First-principles data

LDA predicts that Mg5In (P-62m) (-0.75% uniaxial strain along [0001]) has a volume of 22 Å³/atom. PBE gives a sheet of WMoS4 (+2% uniaxial strain in its plane, at right angles to a shortest lattice vector) an ionization energy of 5.7 eV. PW91 predicts that Pt6TaGeSi (P-6) has a volume of 16 Å³/atom. revTPSS gives Sn3CGe2 (#156) (remark: doubtful: it includes the strain energy of another functional's geometry) a formation energy of 0.5 eV/atom. WC gives ordered Na0.5Li0.5GaTe2 (#113) (remark: doubtful: it includes the strain energy of another functional's geometry) a formation energy of -0.4 eV/atom. GFN1-xTB (tight binding) gives C (Fd-3m) a shear modulus (Hill average) of 508.3 GPa, a Young's modulus (Hill average) of 1156 GPa, an energy relative to the R-3m (form 1) structure of -213.6 meV/atom, a Poisson's ratio (Hill average) of 0.137 and a Vickers hardness (empirical estimate) of 76.75 GPa. In the lab, it shows a shear modulus of 535 GPa (diamond), a Young's modulus of 1141 GPa (diamond, natural diamond), a Poisson's ratio of 0.07 (diamond, 298 K) and a microindentation hardness of 8000 kgf/mm² (diamond, 50 g load). r2SCAN predicts that Sn2SiC (#160) has a density of states within about 0.2 eV of the Fermi level of 0.185 states/eV per atom and a mean Fermi velocity of 3.959 10⁵ m/s. PBE predicts that Cs3Cl2Br (Immm) has a mean electron effective mass of 0.41 m_e. LDA gives a sheet of Ge2P2Te (+2.4% biaxial strain in its plane) a calculated band gap of 0.0 eV. HSE06 gives BaZrTe3 (Pnma) a calculated band gap of 0.4 eV. PBE predicts that W3Re (P2/m) has a bulk modulus of 317 GPa. rigid-ion Morse (force field) gives Mg2ZnO3 (C2/m) (-1% biaxial strain in the (010) plane) an energy relative to the unstrained cell of 2.110 meV/atom and a mean in-plane stress, positive in tension of -3.661 GPa. PBEsol predicts that hcp Cu (#194) has a lowest optical phonon at the zone centre (negative if imaginary) of 110.3 cm⁻¹. r2SCAN predicts that Ga7AlAs8 (Pm) has a formation energy of -0.5 eV/atom. PBEsol predicts that ordered W0.5Mo0.5Ge0.75Si1.25 (#6) (+1% uniaxial strain along [010]) has a volume of 14 Å³/atom. GW (G₀W₀@PBE) predicts that GaAs (+2% uniaxial strain along [111], other dimensions held) has a calculated band gap of 0.8 eV. As measured, unstrained GaAs (zincblende, F-43m) has a band gap of 1.43 eV.